First-principles data

DFT-r2SCAN gives Sn4PbGeSi2 (space group Cm) (+3% biaxial strain in the (001) plane, other dimensions held) a mean distance to the nearest neighbour of 2.650 Å, a shortest distance from Si to its first shell of neighbours of 2.473 Å and a longest distance from Si to its first shell of neighbours of 2.758 Å. DFT-PBEsol predicts that CoZnSn2O6 (space group R3) has a lowest optical phonon at the zone centre (negative if imaginary) of 118.5 cm⁻¹. HISS gives Zn2HfO4 (space group Imma) a volume of 12 Å³/atom. DFT-r2SCAN predicts that CsSrAs (space group P4/nmm) has a hole mass (harmonic mean over directions) of 1.027 m_e.